## fluorinated α-Al2O3(0001), with 10.2 F per nm², ligand transfer F* + HCl → Cl* + HF, which hands Cl to a top Al atom (originally bonded to 2 O and 2 F), 1.37 nm² cell
RPBE//r2SCAN+rVV10 results
remark: not checked against measurements; the starting site has a lower form
energy of the most strongly bound state found relative to the separated reactants: 0.03 eV
energy change from the most tightly bound state found to the separated products: 0.22 eV

## reaction Ir(cyclo[CH2CH2CHCHCH2CHCHCH])(Cp)* → Ir(Cp)* + cyclo[CH2CH2CHCHCH2CHCHCH]* on Ir(100)
harmonic transition-state theory on RPBE//rev-vdW-DF2 results
remark: an adsorbate's ring lies on the surface, and has nearly left its metal; a much lower path may exist; an earlier saddle may be higher
decadic logarithm of the forward rate coefficient in s⁻¹ at 200 °C: -1.0
decadic logarithm of the forward rate coefficient in s⁻¹ at 300 °C: 1.5
decadic logarithm of the forward rate coefficient in s⁻¹ at 400 °C: 3.2

## rhombohedral ordered PbZr0.5Ti0.5O3 (R3m, rhombohedral), nickel on the zirconium site (Ni(Zr)), chemical potentials referenced to the elemental phases
r2SCAN with HSE06 band edges results
remark: not checked against measurements
formation energy (E_F = E_g/2): 7.07 eV
most stable charge state with the Fermi level at midgap: -2 e

## bare, siloxane-bridged (0001) surface of α-quartz SiO2, reaction WF6 → WF5* + F* (dissociative adsorption), computational cell spanning 1.44 nm^2
transition-state theory on HSE06-D3(BJ)//r2SCAN+rVV10 results
remark: r2SCAN+rVV10 missed its lab check on barriers; may be largely strain
log10 of the barrier-crossing rate in s⁻¹ per vacant site from the gas phase at 100 °C and 1 Torr: -32.3
log10 of the barrier-crossing rate in s⁻¹ per vacant site from the gas phase at 200 °C and 1 Torr: -25.3
log10 of the barrier-crossing rate in s⁻¹ per vacant site from the gas phase at 300 °C and 1 Torr: -20.7
log10 of the barrier-crossing rate in s⁻¹ per vacant site from the gas phase at 400 °C and 1 Torr: -17.4
log10 of the first-order rate constant in s⁻¹ for barrier crossing from the adsorbed state at 100 °C: -25.4
log10 of the first-order rate constant in s⁻¹ for barrier crossing from the adsorbed state at 200 °C: -17.6

## hydroxylated monoclinic HfO2(001), with 7.6 bridging OH per nm², C atom (bonded to 3 H and C) of intact adsorbed EtOH, coverage 0.95 per nm²
HSE06 ΔSCF on r2SCAN+rVV10 geometries results
remark: its lab check passed, but had no case like this
C 1s binding energy (referenced to the vacuum level of the adsorbate-free surface, calibrated to one measured line): 290.63 eV

## AlAs (space group F-43m) doped with C to 1.4×10²¹ cm⁻³ (6.25% substitution of Al), periodic dopants in charge state q = 0, undoped lattice parameters from r2SCAN, w/o SOC
DFT-r2SCAN results
remark: not checked against measurements
calculated mean in-gap impurity-band position ⟨E_IB⟩ − E_VBM (minority spin): 1.40 eV
calculated lowest energy of the in-gap impurity band in the minority-spin channel with respect to the valence band edge: 1.07 eV
calculated top of the spin-down (minority) in-gap impurity band, referenced to the valence band top: 1.52 eV
filling fraction of the minority-spin dopant-induced band in the bandgap: 15 %
weight of the minority-spin in-gap impurity states on the C site: 23 %
contribution from the neighbours of C to the impurity band in the band gap (minority spin): 40 %

## polar orthorhombic Hf0.5Zr0.5O2 (space group 29) with cation-site Mg at 6.25% and compensating O vacancies on 3.12% of the O sublattice, (111)-oriented film at +2% epitaxial strain, biaxial, one Hf15Zr15Mg2O62 special quasirandom structure, uniform switching through the Pbcm phase, oxygen ions passing through the cation planes
DFT-PBEsol results
remark: not checked against measurements
polarization reversal barrier: 169.3 meV per formula unit
energy of the switched state relative to the initial state, with the dopant sites unchanged: 22.8 meV per formula unit
spontaneous polarization P_s (half the switched charge along c): 71.7 μC/cm2

## reaction Ti(CH3)2(Cp)* → Ti(CH3)2* + (Cp)* on Si-terminated TiSi(210) (axes b < c < a)
harmonic transition-state theory on optB88-vdW//rev-vdW-DF2 results
remark: the same calculation in rev-vdW-DF2 missed its lab check on barriers; DFT didn't follow the whole path
decadic logarithm of the forward rate coefficient in s⁻¹ at 200 °C: 2.0
decadic logarithm of the forward rate coefficient in s⁻¹ at 300 °C: 4.1
decadic logarithm of the forward rate coefficient in s⁻¹ at 400 °C: 5.7
log10 of the reverse reaction rate per site in s⁻¹ at unit coverages and 300 °C: 6.8

## SiH2Cl2* → SiHCl2* + H* on Ta-precovered, Si-terminated TaSi2(10-12) (17.7 Ta/nm²), periodic surface cell of 1.53 square nanometres
r2SCAN+rVV10//rev-vdW-DF2 results
remark: the same calculation in rev-vdW-DF2 missed its lab check on clean surfaces' barriers; the layer has a lower arrangement that the search missed; the barrier may be far too high, as the path may not begin at the reactant's lowest pose; the saddle is mainly another motion than the bond's breaking; further bonds break past the saddle
E_a,app (from the gas-phase reactant): -1.12 eV

## gaseous SnF4(NHMe2), name: (dimethylamine)tetrafluorotin
binary-encounter-Bethe (BEB) theory on G0W0 levels//ωB97X-D3(BJ) results
remark: not checked against measurements
electron kinetic energy at the ionisation cross-section peak (E_peak): 96 eV

## unsupported 6-cation-layer Hf0.5Zr0.5O2 (101) slab cleaved from the tetragonal P42/nmc phase, indexed on a 3.6 × 3.6 × 5.2 Å cell, Hf and Zr in alternate planes, with 2 H2O taken up on each face, doped with 1 Ti for Hf per 45 Å² cell, dopants in the outermost cation layer at the face with the higher vacuum level before doping
one-shot HSE06 on r2SCAN+rVV10 orbitals and geometries results
remark: the same calculation in r2SCAN+rVV10 missed its lab check; the doped film is only metastable with the dopants in the middle
E_seg (vs. middle of the film, negative = favorable): -0.254 eV per Ti

## gas-phase oxidative addition CuCp + CH3CH2I → Cu(C2H5)CpI
transition-state theory with Eckart tunneling on ωB97M-V//ωB97X-D3(BJ) results
remark: this method missed its lab check on rates; overstated, as the saddle lies below the reactants; may be far slower at low pressure; backside and radical paths weren't searched
log₁₀ of the rate coefficient in cm³ molecule⁻¹ s⁻¹ at 100 °C in the high-pressure limit: -10.9
log₁₀ of the rate coefficient in cm³ molecule⁻¹ s⁻¹ at 200 °C in the high-pressure limit: -11.6
log₁₀ of the rate coefficient in cm³ molecule⁻¹ s⁻¹ at 300 °C in the high-pressure limit: -12.0
log₁₀ of the rate coefficient in cm³ molecule⁻¹ s⁻¹ at 400 °C in the high-pressure limit: -12.2

## monoclinic HfO2(001) on amorphous SiO2, Si atom (bonded to 1 F at 1.67 Å and 2 O at 1.70 to 1.86 Å; bonded to the added F; 1.8 Å into the amorphous SiO2 from the interface) at an O vacancy with added 2 F (charge -2; 0.2 Å into the amorphous SiO2 from the interface) in a stack
r2SCAN ΔSCF on HSE06 geometries results
remark: atoms' shifts narrowly missed their lab check; one small model of the interface; atoms move off their sites; the frozen core made Si's shifts 12% too large in test molecules
defect-induced shift in the Si 2p binding energy of the same atom: -3.07 eV

## wurtzite GaN, zinc–manganese complex (Zn(Ga)–Mn(Ga)), charge 0, spin 3/2, about Cs symmetry, nucleus: Mn with 4 N at 1.81 to 1.94 Å, part of the defect and with the most spin
DD-PBE0 on HSE06 geometries results
net spin within the atom's Voronoi cell: 2.990 electrons

## a-InGaZnO (In:Ga:Zn = 10:1:1), O atom (neighbours In at 2.07 Å (which has 5 O), In at 2.07 Å (5 O), In at 2.15 Å (6 O)), no defects, quench no. 6, restructured to lower energy, spectral broadening 1 eV, energy calibration based on the experimental peak position of ZnO
LAK with a full core hole on r2SCAN geometries results
remark: such values missed their lab check; a learned potential made the glass
onset energy of the oxygen K-edge NEXAFS spectrum at the 0.25 Mb level: 531.13 eV
absorption-weighted mean photon energy ⟨E⟩ at the O K edge from 528 to 548 eV: 538.25 eV
O K-edge XAS peak position (1st of 3 peaks): 532.7 eV
energy position of oxygen K-edge XANES peak 2 of 3: 536.2 eV
E_peak (O K-edge absorption, peak 3 of 3): 539.5 eV

## β-Si3N4 (P63/m), Bi on Si's site, charge -2, spin 1/2, about Cs symmetry
DFT-HSE06 results
sum of Bi atomic spin populations: 0.49 electrons
sum of N atomic spin populations: 0.42 electrons
sum of Si atomic spin populations: 0.09 electrons

## SiH3Cl* → SiH3* + Cl* on Mo3Si(110), Si-terminated, 3.7 N(CH3)2 nm⁻² precoverage, periodic surface cell of 1.35 square nanometres
rev-vdW-DF2 results
remark: the layer rearranges into a higher form than its reference, and a lower one may exist; the search may have missed a lower arrangement of the layer
transition-state Si–Cl bond length for the bond being broken: 2.66 Å
magnitude of the imaginary vibrational wavenumber at the saddle point, slab kept rigid: 81 cm⁻¹
q_ads(TS), net Bader charge: -0.83 e
ΔZPE‡ (forward): -0.04 eV

## gas-phase reaction Mo(CO)5 + Si(NH2)(OSiH3)3 → MoH(NHSi(OSiH3)3)(CO)5, second reactant: a molecular model of an amino group on oxide; surface modeled: silicon oxynitride
r2SCAN-D4//ωB97X-D3(BJ) results
remark: not checked against measurements; the pair has a much lower bound form, so the molecule may stay on the site instead; the path may end in a higher isomer of the product
ΔH_rxn at 298 K: 23.6 kJ mol⁻¹

## B(NH2)2–NHB(NH2)2 cluster model of boron nitride with its B–N bond cleaved by acid hydrolysis with H3O⁺ in aqueous solution, 1 M etchant, 3 more waters treated explicitly, associative channel
PBE0-D3(BJ)/SMD//B3LYP-D4 results
remark: this method missed its lab check
Gibbs free energy of association of the separated reactants into the reactant complex at 25 °C: -13.6 kJ mol⁻¹
Gibbs free energy change at 25 °C from the separated reactants to transition state 1 (B-O bond-forming step): 20.6 kJ mol⁻¹
Gibbs energy change from the separated reactants to the first intermediate (adduct) at 25 °C: 4.7 kJ mol⁻¹
TS2 free energy referenced to the free reactants (H-transfer step, T = 25 °C): 4.3 kJ mol⁻¹
ΔG of the second intermediate vs. separated reactants (adduct, 25 °C): -31.8 kJ mol⁻¹
ΔG(TS3, H transfer) vs. separated reactants at 25 °C: -32.1 kJ mol⁻¹

## bare tetragonal SrTiO3(001), SrO-ended, ordered monolayer of the sulfonic acid C6H6O3S (R-SO3H → RSO3* + H*, R = phenyl, H* on a surface anion), 2.2 molecules per nm², 2 per cell
BEEF-vdW on rev-vdW-DF2 geometries results
remark: this kind of calculation missed its lab check; such changes were mostly too negative
work function shift ΔΦ on coating (vacuum-level step, excluding band bending): 1.59 eV

## gaseous RuI(CO), name: carbonyliodoruthenium
binary-encounter-Bethe (BEB) theory on G0W0 levels//ωB97X-D3(BJ) results
remark: not checked against measurements; a ground state's spin is unsure
electron-impact ionization rate constant (Maxwellian EEDF, T_e = 2 eV): 9.6e-16 m³/s
electron-impact ionization rate constant (Maxwellian EEDF, T_e = 3 eV): 6e-15 m³/s
electron-impact ionization rate constant (Maxwellian EEDF, T_e = 5 eV): 3e-14 m³/s
electron-impact ionization rate constant (Maxwellian EEDF, T_e = 10 eV): 1.3e-13 m³/s

## hydrogen loss from adsorbed CH2C(CH2)N (CH2C(CH2)N* → CH2C(CH)N* + H*) on the Ni/Si-terminated NiSi(010) slab with bulk axes b < a < c
RPBE//rev-vdW-DF2 results
remark: the surface itself rearranges
transition-state energy relative to the adsorbed reactant: 1.31 eV

## initially clean Nb(110) after adsorption of 4.3 N atoms per nm², removal of one surface atom as Nb(g), in-plane supercell area: 0.92 nm2
rev-vdW-DF2//r2SCAN+rVV10 results
remark: not checked against measurements; an upper bound
lowest removal energy found among the sites, with any ligands supplied by the surface: 8.53 eV

## ordered Hf0.5Zr0.5O2 (Pc, monoclinic), vacancy–silicon complex (v(O)–Si(Hf)), polar orthorhombic phase, Hf and Zr in alternate (001) planes, charge +1, spin 1/2, on the O site with 2 Hf and 2 Zr at a mean 2.19 Å, about C1 symmetry, nucleus: Si with 5 O at 1.72 to 1.87 Å, part of the defect, 3.79 Å from the atom with the most spin
PBEsol on HSE06 geometries results
remark: this charge is never the stable one
net spin within the atom's Voronoi cell: 0.001 electrons

## O vacancy plus H close to the interface between Al2O3 and the (0001) face of GaN, interface 2, GaN (000-1) (N face)/amorphous Al2O3, d = 1.1 Å into the Al2O3
HISS results
remark: one site in one model; shallow levels aren't counted; the passivant doesn't stay bonded at the defect; the defect moves or rebonds away from this site; includes a wider rearrangement of the stack; its depth differs with its charge
equilibrium charge state with E_F = E_VBM of GaN: 3 e
thermodynamically stable charge state at E_F = E_CBM in GaN: -1 e

## H2O* → OH* + H* step on the (10-15) facet of Ru precovered with 1.2 DMBD per nm², 1.69 nm² cell, dmbd: 2,3-dimethylbutadiene
rev-vdW-DF2 results
remark: this method missed its lab check on clean surfaces' barriers; any barrier to entering the layer is left out
E_a,app (from the gas-phase reactant): -0.34 eV

## the gas-phase ligand exchange ZrHCl3 + SiH4 → ZrH2Cl2 + SiH3Cl
ωB97M-V//ωB97X-D3(BJ) results
remark: not checked against measurements
ΔH_rxn at 298 K: 121.4 kJ mol⁻¹
Gibbs free energy change for the reaction at 100 °C and 1 bar: 114.3 kJ mol⁻¹
Gibbs free energy change for the reaction at 200 °C and 1 bar: 111.9 kJ mol⁻¹
Gibbs free energy change for the reaction at 300 °C and 1 bar: 109.5 kJ mol⁻¹
Gibbs free energy change for the reaction at 400 °C and 1 bar: 106.9 kJ mol⁻¹

## oxygen interstitial near the heterointerface of an amorphous HfO2 film on amorphous In2O3, interface 2, 3.4 Å into a-HfO2, charge 0: bonded to 3 Hf + 1 O, charge -2: bonded to 3 Hf, E_F at VBM of a-In2O3, against gas-phase O2 molecules
HISS results
remark: one site in one model; not checked against measurements
formation energy of the defect with charge q = 0: 1.06 eV
formation energy of the defect with charge q = -1: 4.23 eV

## the reaction CH3CH2OH* → CH3CHOH* + H* on Rh(111) precovered with 1.9 (Cp) per nm², 1.57 nm² cell
r2SCAN+rVV10//rev-vdW-DF2 results
remark: not checked against measurements; the slab's lower magnetic state isn't used
reaction energy with each species adsorbed separately: -0.21 eV

## V2N (P-31m), F trapped at a vacancy of V, F next to 3 V and 1 N, including the vacancy's formation, F taken from HF with release of H2, removed V referred to the pure element
r2SCAN+rVV10 on rescaled r2SCAN geometries results
remark: not checked against measurements
heat of solution without zero-point correction: 2.95 eV
solution energy with zero-point vibrational energy (ZPVE) evaluated at the r2SCAN level: 2.89 eV

## CuAu-I ordered In0.5Ga0.5As, migration of the Se(As)–v(As) pair, an ordered alloy, path: the lowest for long-range travel within one plane, charge +2
DFT-r2SCAN results
remark: the pair may not be bound; not checked against measurements
migration barrier E_m: 2.45 eV

## interstitial O near the interface of Si4O5N2 on Si(001), 5.4 Å into the Si from interface 1, bonded to 2 Si at charge 0, Fermi level at the VBM of Si, against O2 molecules
DFT-r2SCAN results
remark: one site in one model; not checked against measurements
formation energy of the defect with charge q = 0: -3.08 eV